ScGaO3 in C2/m, temperature: 300 by HSE06 hybrid DFT => lattice thermal conductivity in its best direction at 300 K by the Boltzmann equation in HSE06 33.67 W/(m K), mean lattice thermal conductivity with one isotope of each element at 300 K by the Boltzmann equation in HSE06 23.08 W/(m K), share of the heat-carrying phonons' scattering that is by four-phonon collisions at 300 K by the Boltzmann equation in HSE06 3.7 %, free path beyond which half of the heat is carried at 300 K by the Boltzmann equation in HSE06 73.9 nm, lattice thermal conductivity along a at 300 K by the Boltzmann equation in HSE06 15.76 W/(m K), lattice thermal conductivity along b at 300 K by the Boltzmann equation in HSE06 33.67 W/(m K)
SrNi4O8 in R-3m by r2SCAN meta-GGA => magnetic moment 0.00 μB per atom